Simulation summary

Within r²SCAN, Ta2Ge (Pnma) is found to have a modulus of rigidity of 108 GPa and a Young's modulus of 277 GPa.
BaCu3O4 (Cmmm) was studied in Meep, on r2SCAN with the gap of HSE06, where its wire-grid polarisation extinction ratio for 193 nm light equals 16.2 dB and its WGP transmission T (λ = 193 nm) equals 41 %.
Within r²SCAN, Rb2PdF6 (Fm-3m) is found to have a formation energy of -2.3 eV per atom.
Within AMSET without the carriers' screening of phonons (r2SCAN's bands fitted to HSE06's, with spin-orbit coupling), Pb3(AsO4)2 (C2/c) is found to have an AMSET electron drift mobility at T = 900 K of 2 cm2/V·s, an AMSET power factor at 900 K and optimal electron doping of 1.5 μW/(cm K²), an n-type Seebeck coefficient S (10¹⁹ cm⁻³, 900 K, AMSET) of -411 uV/K, a maximum n-type thermoelectric figure of merit at 900 K for an assumed κ_L of 0.12, an AMSET electron mobility along the second-best axis at 900 K of 2 cm2/V·s and a 1/τ_POP (electrons, pure crystal, 900 K) of 976.1 per ps.